Calculated properties

## Ni2V4O9 (space group P-1)
r2SCAN+U results
magnetic moment: 0.00 μ_B/atom

## Zn2SiO4-III (space group Pnma)
evGW0 from r2SCAN results
smallest direct gap from eigenvalue self-consistent GW0: 6.25 eV
experiment: Zn2SiO4 (willemite, R-3): band gap = 5.4 eV

## Al3 La2 Si1 (010) (space group Pmm2, no. 25)
RPBE results
RPBE molecular adsorption energy of CO: -2.17 eV

## Cu1 Pr3 Si2 (space group Pnma, no. 62)
DFT (r2SCAN) results
remark: 4f moments left out
maximum magnetic moment on an individual atom: 0.21 μ_B
magnetization: 0.14 T
unsigned degree of spin polarisation at E_F: 46 %
magnetic energy difference ΔE = E_other − E_FM (lowest-energy other order): 11 meV per magnetic atom

## Ba8 Bi8 In8 Nd1 O48 Sr7 (space group P1, no. 1)
DFT-PBEsol results
shear modulus μ: 58 GPa
elastic modulus: 150 GPa

## Al6 Ca4 Cr1 O16 (space group I-4, no. 82)
DFT (r2SCAN) results
B_0: 79 GPa

## As2 Pt1 Rb2 (space group Cmcm, no. 63)
r2SCAN+rVV10, for its lowest face results
surface energy γ: 0.32 J m⁻²
surface ionization energy: 1.44 eV

## Hf1 N5 Sc5 (space group C2/m, no. 12)
DFT (r2SCAN) results
shear modulus μ: 146 GPa
elastic modulus: 350 GPa

## Al1 N1 Ti3 (space group Cmcm, no. 63)
DFT (LDA) results
cell volume per atom: 13.2 Å³/atom

## Bi4 La2 O9 (space group C2, no. 5)
DFT (r2SCAN) results
static ε_r: 39.9

## Y36Ir12O11 (space group P2/m), no spin
DFT (r2SCAN) results
cell volume per atom: 20.8 Å³/atom

## chalcopyrite MgSnAs2
hybrid DFT (HSE06) results
enthalpy of formation: -0.38 eV/atom

## Au1 Ta5 (space group Cmmm, no. 65)
DFT-PBEsol results
shear modulus μ: 66 GPa
elastic modulus: 180 GPa

## BaCd(SeO3)2 (space group Pnma)
DFT (r2SCAN) results
enthalpy of formation: -1.59 eV/atom

## Be2 N3 P1 (space group Cmc2_1, no. 36)
DFT (r2SCAN) results
high-frequency dielectric constant ε_∞ used in the polaron model: 4.34
static dielectric constant used in the polaron calculation: 8.7
mean LO-phonon energy E_LO: 130 meV

## Cd2 Cu1 Ga1 Se4 (space group I-4, no. 82)
hybrid DFT (HSE06) results
calculated VBM–CBM gap: 1.27 eV

## Mo1 N6 Ti5 (space group P-3m1, no. 164)
DFT (r2SCAN) results
cell volume per atom: 9.6 Å³/atom

## SnGe3O8 (space group Immm)
DFT (r2SCAN) results
cell volume per atom: 10.0 Å³/atom

## Al1 Gd3 O6 (space group Cmc2_1, no. 36)
DFT (r2SCAN) results
remark: the magnetic order is undecided
magnetic moment: 0.00 μ_B/atom

## F2 La2 O1 Se1 (space group R-3m, no. 166)
DFT (r2SCAN) results
magnetic moment: 0.00 μ_B/atom

## barium fluorozirconate (space group Cmme, no. 67), face: (0 2 1)
DFT (r2SCAN) results
E_surf of the energetically most favourable (021) termination: 0.55 J m⁻²

## F8 Ni1 Y2 (space group C2/m, no. 12)
r2SCAN+U results
B_0: 97 GPa

## Co4 Mn3 Si1 (space group Im-3m, no. 229)
DFT (r2SCAN) results
maximum magnetic moment on an individual atom: 3.05 μ_B
magnetization: 1.70 T
unsigned degree of spin polarisation at E_F: 93 %
magnetic energy difference ΔE = E_other − E_FM (lowest-energy other order): 98 meV per magnetic atom

## brannerite-type zinc metavanadate
the study of doping limits (r2SCAN, against HSE06's band edges) results
E_C − E_F at the n-type doping limit: 0.682 eV
p-type doping limit relative to the valence band maximum: 1.75 eV

## Be2 Cd1 Se3 (space group Cmc2_1, no. 36), carriers: holes
HSE06 with spin-orbit coupling where it matters, averaged at 300 K, over all directions results
average hole effective mass (HSE06): 0.67 m_0

## Si3 Y4 (space group I-43d, no. 220)
DFT (r2SCAN) results
cell volume per atom: 24.3 Å³/atom

## C1 Mg2 Ni4 (space group I4_1/amd, no. 141)
DFT (r2SCAN) results
cell volume per atom: 11.6 Å³/atom

## Ba2 Cu1 O4 Sc1 (space group P4/mmm, no. 123)
DFT (r2SCAN) results
crystal elongation from the Wulff construction: 1.196
flatness of the Wulff construction: 1
Wulff area fraction of the main facet family: 47 %
weighted surface energy of the Wulff shape: 0.94 J m⁻²
formation energy E_f of 5 nm NPs: -2.678 eV/atom
sphericity (Wulff construction): 0.95

## Cu2HfGa (space group P63/mmc)
r2SCAN+rVV10 results
magnetic moment: 0.00 μ_B/atom

## B19 WIr (111)
DFT (r2SCAN) results
surface energy σ: 3.23 J m⁻²

## Mg7 O16 Re1 (space group P1, no. 1)
DFT (r2SCAN) results
calculated VBM–CBM gap: 0.16 eV

## Li1 Mn4 O8 (space group P2_12_12_1, no. 19)
r2SCAN+U results
enthalpy of formation: -1.94 eV/atom